{"compound": "ferroelectric Pca2_1 HfO2(001) film sandwiched between Ta-terminated TaN(111) electrodes under short-circuit conditions", "system": "8 cation planes thick, rock-salt TaN strained to fit the film, abrupt single-domain model, polarization counted from cubic fluorite, at the interface that the polarization points away from", "method": "r²SCAN+rVV10", "remark": "not checked against measurements; an electrode reconstructed", "areal density of contacts from the film's Hf to the electrode's Ta [per nm²]": 25.5, "shortest length of contacts from the film's Hf to the electrode's Ta [Å]": 2.92, "mean length of contacts from the film's Hf to the electrode's Ta [Å]": 3.50}